SbSe$_{3}$ in P4/mmm ([001]–[100] shear strain: +3.6%) was studied in PET-OMat-S (machine-learned potential), where its lowest zone-center optical phonon frequency (negative if imaginary) equals 37.60 cm-1.

Within PBE+D3(BJ), β-tin Si is found to have a DOS near E$_{F}$ (about ±0.2 eV) of 0.342 states/eV per atom and a mean carrier speed at the Fermi energy of 12.63 10⁵ m/s.

Within PBE+D3, ordered In$_{0.5}$Al$_{1.5}$O$_{3}$ in R3 is found to have an average electron effective mass of 0.35 m_e.

SnRuSr$_{2}$O$_{6}$ in C2/m was studied in SevenNet-l3i5 (machine-learned potential), where its cell volume per atom equals 13.3 Å^3/atom.

Within DFT-PBEsol, rutile-type WO$_{2}$ (under biaxial strain of +2.4% in the (001) plane) is found to have an a-axis length of 5.086 angstrom, a lattice parameter c of 2.643 angstrom, a ρ of 10.49 g/cm3, a mean nearest-neighbour distance of 2.011 angstrom, a minimum distance from O to its nearest neighbors of 2.011 angstrom and a longest O–neighbour distance in the first coordination sphere of 2.064 angstrom. Measurements on unstrained WO2 (δ, P21/c) find a density of 10.82 g/cm³ (theoretical (X-ray) density).

Within BLYP, Si$_{2}$GeO$_{6}$ in C222 (+1.6% (001) biaxial strain, out-of-plane dimension fixed) is found to have an average electron effective mass of 1.41 m_e.

Within HSE06@PBE, AlGe$_{2}$TaO$_{6}$ in Fm$\bar{3}$m (at 2.5 GPa) is found to have a theoretical energy gap of 3.19 eV.

CrMoTe$_{6}$ in Fm$\bar{3}$m was studied in PET-OMat-S (machine-learned potential), where its elastic stiffness c11 equals 65.59 GPa, its elastic stiffness c12 equals 21.33 GPa and its elastic stiffness c44 equals -25.94 GPa.